MoReS4, freestanding sheet, in-plane εxx = εyy = +0.8% by PET-OMAD-S (machine-learned potential) -> E_strained − E_unstrained 1.379 meV atom⁻¹, mean normal membrane stress (tension positive) 0.978 N/m
AgIn3 (P6_3/mmc) by GGA-PBE -> calculated energy band gap 0.0 eV
AgAl12CuIr2 (P3m1), P = 15 GPa by GGA-PBEsol -> calculated energy band gap 0.0 eV
cubic LaAlO3 (Pm-3m), +1.2% biaxial strain in the (111) plane by MACE-MPA-0 (machine-learned potential) -> E_strained − E_unstrained 4.289 meV atom⁻¹, mean biaxial stress (tension positive) 5.064 GPa
calcium difluoride (CaF2) (Pnma) by GGA-PBEsol -> effective mass of electrons 0.54 m_e
Hf8O13 (R-3), (10-10)-plane biaxial strain: +1.6%, cell clamped out of plane by GGA-PBEsol -> effective mass of electrons 0.47 m_e
AlCo4Ge (P-6m2) by PW91 (remark: doubtful: it includes the strain energy of another functional's geometry) -> ΔEf -0.1 eV atom⁻¹
ordered MgAl0.5Ga1.5O4 (R-3m) by GGA-PBEsol -> volume per atom 10 Å³/atom